First-principles data

formula & space group & case & functional & remark & result \\
\hline
hydroxylated (101) face of α-cristobalite SiO₂ with 4.9 OH nm⁻² present as single silanols & - & band of the antisymmetric Si-O stretch of O bonded to two Si (mixed with the rock of CH3 bonded to N; one mode per cell) at the reacting site after the step O-H* + SiMe2(NMe2)2 → O-SiMe(NMe2)2* + CH4, computational cell 1.6 nm² in area & PBEsol & the product may have lower forms & mean length of the stretching bonds 1.628 Å \\
amorphous 3:1:2 indium-gallium-zinc oxide & - & In atom (neighbours O at 2.06, 2.09, 2.17 and 2.20 Å; H at 1.94 and 1.97 Å; nearest metal Zn at 3.02 Å; 1.92 Å from the defect) at an O vacancy holding two H (charge 0; as two H on metals; the missing O was bonded to 4 In; nearest metals In at 1.9 Å, In at 2.2 Å, In at 2.4 Å, In at 2.4 Å and Ga at 3.4 Å) & r2SCAN & such values missed their lab check, which had only other elements; a learned potential made the glass & quadrupole coupling C_Q of ¹¹⁵In 103 MHz; field-gradient asymmetry η 0.77 \\
a-InGaZnO₄ (cooling rate 270 K/ps) & - & O atom (neighbours Ga at 1.88 Å (which has 4 O), Ga at 1.89 Å (4 O), Ga at 2.01 Å (4 O); 2.16 Å from the defect) at an O vacancy holding one H (charge +1; as H on metal; the missing O was bonded to 2 In and 2 Ga; nearest metals Ga at 1.8 Å, In at 2.1 Å, Ga at 2.3 Å, In at 2.5 Å and In at 3.6 Å) & r²SCAN ΔSCF & not checked against measurements; a learned potential made the glass; without the cell's charged background, about 0.2 eV higher per unit of positive charge & core-level O 1s binding-energy shift (relative to its element's mean in the defect-free film) 0.72 eV \\
Al_Hf–V_O pair at the 180° domain wall lying in the (110) plane of the polar o-phase (Pca2₁) of HfO₂ & - & with the tetragonal pattern reversed and the polar layers in register, charge +1, defect at (0, 0, 0) and (0.25, -0.25, 0.25) of the non-polar parent's cell, 3-fold O site, one defect per 73 Å² of wall, wall moving with oxygen crossing the cation plane & PBEsol on r²SCAN+rVV10 geometries & not checked against measurements; depends on the cell's width; an upper bound; uncorrected for its images' field, which can attract the wall & barrier for the wall to step through the defect (easier direction) 0.207 eV; barrier for the wall to step through the defect (harder direction) 0.863 eV; highest overall climb for the wall to pass the defect (easier direction) 1.012 eV; highest overall climb for the wall to pass the defect (harder direction) 1.012 eV \\
bare TiN(100) & - & MoO2Cl2 adsorbed on a full inhibitor layer of pyridine (bound by pyridine → C5H4N* + ½ H2; 4.5 per nm²), 1.78 nm² cell & transition-state theory on rev-vdW-DF2//r²SCAN+rVV10 & not checked against measurements; the adsorbed precursor is ionized, so this holds only at about one per cell; with estimated vibrations & Arrhenius activation energy of molecular desorption (400 °C) 0.77 eV; log10 of the rate constant of molecular desorption in s⁻¹ (250 °C) 9.0; log10 of the rate constant of molecular desorption in s⁻¹ (400 °C) 10.7; log10 of the rate constant of molecular desorption in s⁻¹ (550 °C) 11.7 \\
acetone adsorbed on amorphous HfO2 with 6.7 OH per nm² & - & molecular adsorption, coverage 0.84 nm⁻² & RPBE-D3//r²SCAN+rVV10 & not checked against measurements; one small patch, and a learned potential made the glass; a bond of the surface opens & adsorption energy (negative if bound) -0.67 eV \\
tetragonal Ta₅Ge₃ & I4/mcm & structure optimized with r2SCAN & PBEsol & - & mean Fermi velocity 3.19 ×10⁵ m/s \\
amorphous 1:4:1 indium-gallium-zinc oxide & - & H atom (of a hydroxyl; nearest O at 0.970 and 2.44 Å; its O has Ga at 1.94 Å (which has 4 O), Zn at 2.04 Å (4 O)) at interstitial H (charge +1; as a hydroxyl; nearest metals Ga at 2.5 Å, Zn at 2.5 Å, In at 3.0 Å, Ga at 3.4 Å and In at 3.4 Å) & HSE06 on r²SCAN geometries & such values missed their lab check, which had only other elements; a learned potential made the glass & quadrupole coupling C_Q of ²H 0.290 MHz; field-gradient asymmetry η 0.03 \\
GeH(NH₂)⁻ + NH₂ channel of dissociative attachment to GeH(NH₂)₂ in the gas phase & - & - & ωB97M-V//ωB97X-D3(BJ) & not checked against measurements & thermochemical threshold energy at 0 K 1.69 eV \\
gas-phase dissociative ionization e⁻ + AlH2(OSiMe3) → AlH(OSiMe3) + H⁺ + 2 e⁻ & - & - & B2GP-PLYP-D3(BJ)//ωB97X-D3(BJ) & not checked against measurements & thermochemical threshold energy at 0 K 17.07 eV \\
wurtzite Al₀.₆₇Sc₀.₃₃N(0001) film sandwiched between two Pt(111) electrodes under short-circuit boundary conditions & - & 8 cation planes thick, ordered alloy with zigzag chains of the rarer cation, fcc Pt strained to fit the film, abrupt single-domain model, with 1/3 N removed and 1/3 O added for each outermost cation at its top interface, polarized away from the top interface, at the interface that the polarization points away from & r²SCAN+rVV10 & not checked against measurements & distance from the film's outermost cations to the electrode's first plane 2.69 Å; buckling of the electrode's first plane 0.27 Å; Bader charge of the nearer half of the electrode -0.35 e/nm²; mean Bader charge of the film's outermost N -1.83 e; mean Bader charge of the film's outermost O -1.61 e; greatest height of the film's N beyond its outermost cations 0.52 Å \\
2H-WS2 & P63/mmc & Nb on W's site, with the pure elements as reservoirs & HSE06 & a hybrid suits this metal reservoir poorly; not checked against measurements & formation energy with Fermi level in mid gap -1.62 eV; most stable charge with Fermi level in mid gap -1 e; formation energy with Fermi level at valence band top (charge 0) -0.94 eV; formation energy with Fermi level at valence band top (charge -1) -0.82 eV \\
rhombohedral KZrS₂ & R3̄m & structure optimized with r2SCAN & HSE06 & the lattice has imaginary phonons at 295 K in one or more functionals & mean Fermi velocity 6.42 ×10⁵ m/s \\
gaseous WO2(OH)2⁻ & - & doublet, anion of: dihydroxodioxotungsten & ωB97X-D3(BJ) & - & shortest W-O distance (center to ligand) 1.741 Å; longest W-O distance (center to ligand) 2.004 Å; smallest O-W-O angle 80 degrees; largest O-W-O angle 115 degrees \\
orthorhombic Si₂ON₂ (disilicon dinitride oxide) & Cmc2₁ & Al_Si center, μi = μi(pure element) for every species & r²SCAN with HSE06 band edges & not checked against measurements & formation energy with Fermi level in mid gap -0.29 eV; most stable charge with Fermi level in mid gap -1 e \\
isolated neutral S–Pt atom pair & - & putative electronic ground state & scalar-relativistic r²SCAN & - & energy of the next electron configuration found above the lowest (0.9 Å apart) 0.97 eV; energy of the next electron configuration found above the lowest (1 Å apart) 0.20 eV \\
vitreous Y₂O₃ & - & reaction Y-O + H2O → Y-OH + H-O of one molecule with one Y-O bond, at one 2.27 Å bond picked for a low product and as typical, with the attacked Y bonded to 7 O, and the leaving O to 4 Y at angles of 93°, 123° and 133° to the bond & PBE0-D3(BJ) on r²SCAN+rVV10 geometries & barely checked against measurements; a learned potential made the glass; other bonds change too; probably about 0.2 eV too low, to judge by coupled cluster on molecules; the search is unsure in glasses with a metal; the attacked bond doesn't fully break & transition-state energy (relative to the free gas and the empty glass) 0.86 eV; activation barrier (from the molecule's lowest state beside the bond) 0.51 eV \\
MoOCl4 adsorbed on 4H-SiC(0001), with one OH on each top Si atom & - & coverage 1.02 per nm², intact & r²SCAN+rVV10 & the gap nearly closes, so it's sensitive to the cell and method; an idealized termination & shortest nonbonded distance from adsorbate Cl to surface H 2.60 Å; largest change in Mo-Cl bond length on adsorption 0.010 Å; largest change in Mo-O bond length on adsorption -0.002 Å \\
a free-standing (101) film of 5 cation layers cut from tetragonal (P42/nmc) ZrO2 & - & indexed on a 3.6 × 3.6 × 5.2 Å cell, with 1 × (O added as a peroxide) on each face per 45 Å² cell & r²SCAN+rVV10 & not checked against measurements & change from the bulk in the spacing between cation layers 1 and 2 (counted from the surface, mean of both faces) -1.8 %; change from the bulk in the spacing between cation layers 2 and 3 (counted from the surface, mean of both faces) -0.2 % \\
gas-phase reaction SiH2(NHtBu)2 → SiH(NHtBu) + tBuNH2 & - & - & ωB97M-V//PBE0-D3(BJ) & not checked against measurements & activation enthalpy at 298 K (one step) 293.5 kJ/mol; Gibbs energy of activation at 298 K and 1 bar (one step) 292 kJ/mol; Gibbs energy of activation at 500 K and 1 bar (one step) 292 kJ/mol; Gibbs energy of activation at 700 K and 1 bar (one step) 292 kJ/mol \\
amorphous Al₂O₃ with 7.2 OH/nm² & - & reaction C10H23OSi* + H* → C10H24OSi at a full inhibitor layer of (dimethylamino)dimethyl(octyl)silane (bound by SiMe2(nOct)(NMe2) + H* → SiC10H23* + C2H7N; 2.7 per nm²), 1.11 nm² of surface per supercell & r²SCAN+rVV10 & crowded by its periodic images; one patch of a glass that a learned potential made; the slab has a lower form & Bader charge of the reacting Al atom at the transition state 2.60 e; Bader charge of the reacting H atom at the transition state 0.62 e \\
clean W(110) surface & - & N atom (bonded to 2 H and C, and to W of the surface) of intact adsorbed aniline, surface concentration Γ = 0.88 nm⁻² & PBEsol ΔSCF on r²SCAN+rVV10 geometries & not checked against measurements & core-level N 1s binding-energy shift (relative to N bonded to 2 H and C in gaseous aniline, after adding the adsorbate-free surface's work function) 0.16 eV \\
amorphous In-Ga-Zn oxide (In:Ga:Zn = 1:1:2) & - & O atom (bonded to 2 In and 1 Ga at 1.85 to 2.20 Å), defect-free, quenched sample 4 & r2SCAN & such values missed their lab check; a learned potential made the glass & quadrupole coupling C_Q of ¹⁷O 5.02 MHz; field-gradient asymmetry η 0.29 \\
gas-phase reaction GaCl(NMe2)2 → Ga(NMe2)2 + Cl & - & - & CCSD(T)//PBE0-D3(BJ) & not checked against measurements & bond dissociation enthalpy at 298 K 442.1 kJ/mol \\
amorphous In-Ga-Zn oxide (In:Ga:Zn = 5:1:6) & - & Zn atom (bonded to 4 O at 1.92 to 2.08 Å) (the higher in coupling of 2 such), defect-free, quenched sample 3 & r2SCAN & such values missed their lab check; a learned potential made the glass & quadrupole coupling C_Q of ⁶⁷Zn 22.3 MHz; field-gradient asymmetry η 0.76 \\
splitting of CCCCC* into CCC* and C2* on the RuAl(100) surface with aluminum as the outermost layer & - & - & harmonic transition-state theory on RPBE//rev-vdW-DF2 & - & log10 of the forward rate constant in s⁻¹ (200 °C) -5.4; log10 of the forward rate constant in s⁻¹ (300 °C) -2.2; log10 of the forward rate constant in s⁻¹ (400 °C) 0.0; log10 of the backward rate constant in s⁻¹ (300 °C, per site at unit coverages) 6.3 \\
the reaction CH2C* + O* → CHC* + OH* on Cu(111) & - & - & r²SCAN+rVV10//rev-vdW-DF2 & the same calculation in rev-vdW-DF2 missed its lab check & activation barrier from the separately adsorbed reactants 0.81 eV \\
amorphous TiO2 with 4.1 OH per nm² & - & reaction [C4H9S]* + Ru(tmm)(CO)3 → [C4H9S]Ru(tmm)(CO)2* + CO (Ru(tmm)(CO)3 = tricarbonyl(trimethylenemethane)ruthenium) at a full inhibitor layer of butanethiol (bound by BuSH + OH* → C4H9S* + H2O; 2.7 per nm²), 1.46 nm² cell & HSE06-D3(BJ)//r²SCAN+rVV10 & not checked against measurements; one patch of a glass that a learned potential made & reaction energy (from the separated reactants to the adsorbed products) 0.35 eV; reaction energy (from the separated reactants to the separated products) 0.20 eV \\
tetragonal (P42/nmc) ZrO2 with Si on 12.5% of the cation sites, with the dopants filling adjacent cation planes in turn, normal to the polar phase's a axis & - & stress-free, Zr28Si4O64 cell & HSE06 on r²SCAN+rVV10 geometries & not checked against measurements; the tetragonal cell is distorted, and is tetragonal only on average & calculated band gap (counting any defect levels) 5.5 eV \\
isolated ruthenium adatom on an unsupported 2H-WSe₂ monolayer & - & - & HSE06 & the same atoms are lower as another defect; such sites, shapes and spins missed their lab check & net spin moment (charge +1) 3 μB; distance from the Ru atom to its nearest neighbour, Se (charge +1) 2.49 Å; height of the Ru atom above the sheet's outer atomic plane (charge +1) 1.51 Å; Bader charge of the Ru atom (charge +1) 0.46 e; net spin moment (charge 0) 2 μB; distance from the Ru atom to its nearest neighbour, Se (charge 0) 2.38 Å \\
dangling bond of Si3≡Si• type near the Si(001)/Al₂O₃ interface & - & 0.5 Å into the Si from interface 2, the lower (001) face of Si against Al2O3, total charge +1, reaction: Si-H + H on an anion → bare Si + H2 & HISS + transition-state theory with a kT/h prefactor & one path at one site in one model; the same calculation in HSE06 missed its lab check & log10 of the zero-point-corrected forward rate per second (at 125 °C) -12.7; log10 of the zero-point-corrected forward rate per second (at 400 °C) -2.0; log10 of the zero-point-corrected reverse rate per second (at 125 °C) 8.3; log10 of the zero-point-corrected reverse rate per second (at 400 °C) 10.4 \\
isolated neutral Cs–Bi atom pair & - & lowest state found, head-on (180° c.m. scattering), c.m. energies & scalar-relativistic MP2 & not checked against measurements; lacks spin-orbit coupling, which matters here & distance of closest approach (at 1 eV) 2.623 Å; distance of closest approach (at 3 eV) 2.339 Å; distance of closest approach (at 10 eV) 2.017 Å; distance of closest approach (at 30 eV) 1.707 Å; distance of closest approach (at 100 eV) 1.362 Å \\